We ran PBEsol on r2SCAN geometries on Nb in solid solution in hexagonal palladium silicide [P-62m, #189] (Δμ<sub>i</sub> ≤ 0 and vacancy E<sub>f</sub> ≥ 0 as the only bounds on the rich limits, no limits from other compounds) (remark: the same calculation in r2SCAN missed its lab check) and found that its activation energy for Pd-vacancy-mediated diffusion at equilibrium under Pd-rich conditions, referenced to the most stable site is 4.45 eV and its equilibrium E<sub>a</sub> for Pd-vacancy-assisted diffusion from the ground-state site, Si-rich is 2.32 eV.